Formula & Symmetry & Theory & ε_elec from r2SCAN \\
\hline
K₃Cu₃P₂ & R-3m, No. 166 & r2SCAN & 6.75 \\
Ag₂CdSiTeSe₃ & Cm, No. 8 & r2SCAN & 7.74 \\
Ga₄SnSb₂Se & I-42m, No. 121 & r2SCAN & 15.45 \\
anti-Ruddlesden-Popper Ca₄Sb₂O & I4/mmm, No. 139 & r2SCAN & 7.73 \\
ZnBeGe2N4 & Pmn21 & r2SCAN & 5.23 \\
Al₅Sb₃Te₃ & Pmm2, No. 25 & r2SCAN & 8.49 \\
PdSe₂I₆ & P-1, No. 2 & r2SCAN & 13.15 \\
CaAl₂O₄ & P6₃22, No. 182 & r2SCAN & 2.78 \\
perovskite YScO₃ & - & r2SCAN & 4.35 \\
BCl₃ & P6₃/m, No. 176 & r2SCAN & 2.48 \\
GaAlSb₂ & R3m, No. 160 & r2SCAN & 12.28 \\
Cu₂Ga₂Te₃S & C2, No. 5 & r2SCAN & 10.80 \\
In₂GeTe & I-42d, No. 122 & r2SCAN & 14.20 \\
ZrMoO₅ & C2/c, No. 15 & r2SCAN & 3.77 \\
LaCd₃(CN₂)₂F₅ & Cm, No. 8 & r2SCAN & 3.51 \\
CaV₂O₆ & C2/m, No. 12 & r2SCAN & 3.74 \\